{"formula": "h-BN", "sg": "P63/mmc", "case": "Al on B's site next to C on B's site, at the measured lattice, charge 0, spin 1/2, about C1 symmetry, nucleus: B with 3 N at 1.42 to 1.48 Å, 2.49 Å from the atom with the most spin", "xc": "HSE06", "quadrupole coupling eQVzz/h of ¹¹B [MHz]": 3.34, "field-gradient asymmetry η": 0.07, "net spin on the atom (in its Voronoi cell) [electrons]": 0.056, "net s spin on the atom (in its PAW sphere) [electrons]": 0.002, "net p spin on the atom (in its PAW sphere) [electrons]": 0.029}